## Zn4SSe2Te [Pmm2]
GGA-PBEsol results
electron band mass: 0.10 m_0

## Tl3AsSe3 [R3m], biaxially strained by +2% in the (10-10) plane
r²SCAN results
electron band mass: 0.41 m_0

## VCoSi [F-43m]
WC results
electron band mass: 0.33 m_0

## Mn2TiSnO6 [R3]
LDA+U results
electron band mass: 1.03 m_0

## LaB2O4Cl [P-1], at 4 GPa
GGA-PBEsol results
remark: doubtful
electron band mass: 4.75 m_0

## Sn2CO6 [C222]
LDA results
electron band mass: 0.46 m_0

## Se [P3121]
PBEsol+D3 results
electron band mass: 0.08 m_0

## ilmenite-type ZnSiO3
GGA-PBEsol results
electron band mass: 0.33 m_0

## ScCu3In2O6 [C2/m], +1.6% biaxial strain parallel to (001), zero out-of-plane strain
GGA-PBEsol results
electron band mass: 0.63 m_0

## Cs2AuCuO2 [C2/m]
PBE+U+D4 results
remark: doubtful
electron band mass: 1.11 m_0

## ordered Ga0.5Al0.5N [Cm], +2% biaxial strain parallel to (001), zero out-of-plane strain
GGA-PBE results
electron band mass: 0.21 m_0

## monoclinic HfO2, biaxially strained by -0.75% in the (001) plane
GGA-PBEsol results
electron band mass: 1.23 m_0

## In4TeSe2S [P3m1]
PBE+D3(BJ) results
remark: doubtful: the gap is so narrow that the bands may be inverted
electron band mass: 0.06 m_0

## CdZnSe2 [P3m1], on the lattice of CdZnS2
r²SCAN results
electron band mass: 0.13 m_0

## SnSiO4 [F-43m], on the lattice of GeSiO4
revPBE results
electron band mass: 1.38 m_0

## K2NiF4-type Sr2SnO4 [I4/mmm], biaxially strained by -0.8% in the (110) plane
GGA-PBEsol results
electron band mass: 0.35 m_0

## Na3As-type Na3Sb
LDA results
electron band mass: 0.07 m_0

## BiNbC2 [R3m]
PBE+D3(BJ) results
electron band mass: 0.45 m_0

## ZnAl2P2I2 [P1]
WC results
electron band mass: 0.38 m_0

## PbO [Cmce]
LDA results
electron band mass: 0.26 m_0

## ScGe2SbTe5 [P3m1], biaxially strained by +2.4% in the (0001) plane
LDA results
remark: doubtful: the gap is so narrow that the bands may be inverted
electron band mass: 0.40 m_0

## Hf2SiN4 [Cc]
GGA-PBEsol results
electron band mass: 1.47 m_0

## ZrSiC2 [P3m1]
GGA-PBE results
remark: doubtful
electron band mass: 0.82 m_0

## SnGe3Si2N8 [Imm2], biaxially strained by -1% in the (001) plane
GGA-PBE results
electron band mass: 0.26 m_0